BeOs$_2$Ta (space group Fm$\bar{3}$m) by PBE => magnetic moment 0.00 μ_B/atom
BO$_3$Pb (space group R$\bar{3}$) by r2SCAN => crystallographic density D$_x$ 6.88 g cm⁻³, cohesive energy 5.37 eV atom⁻¹
HI$_5$O$_2$P$_2$ (space group P1) by HSE06 => theoretical bandgap 2.59 eV
N$_3$RbZr$_2$ (space group I4/mmm) by PBE => formation energy per atom -1.25 eV atom⁻¹
Cr$_3$O$_{16}$Se$_9$Si$_{11}$ (space group P$\bar{3}$m1) by r2SCAN+rVV10, under hydrostatic pressure => B (hydrostatic compression) 29 GPa
Br$_6$CuInRb$_2$ (space group Fm$\bar{3}$m) by r2SCAN+rVV10 => crystallographic density D$_x$ 4.61 g cm⁻³, E$_{hull}$ (compound itself excluded from the hull) 30 meV per atom, cohesive energy 3.01 eV atom⁻¹
CrLiO$_2$ (space group R3m) by r2SCAN+rVV10 => crystallographic density D$_x$ 4.37 g cm⁻³, E$_{hull}$ (compound itself excluded from the hull) 24 meV per atom, cohesive energy 5.21 eV atom⁻¹
AsClO$_4$Th (space group Cmcm) by r2SCAN => crystallographic density D$_x$ 5.54 g cm⁻³, E$_{hull}$ (compound itself excluded from the hull) 9 meV per atom, cohesive energy 5.59 eV atom⁻¹
H$_6$Na$_2$Pt (space group Fm$\bar{3}$m) by PBE => crystallographic density D$_x$ 4.11 g cm⁻³, E$_{hull}$ (compound itself excluded from the hull) -72 meV per atom, cohesive energy 2.73 eV atom⁻¹
Gd$_2$Sb (space group I4/mmm) by PBE => formation energy per atom -0.85 eV atom⁻¹
AsMn$_2$NaTe (space group P2$_1$/m) by r2SCAN+rVV10 => mean atomic volume 23.9 Å³/atom
α-quartz O$_2$Si by LDA => crystallographic density D$_x$ 2.72 g cm⁻³; vs experiment: density = 2.65 g/cm³ (α-quartz (low quartz))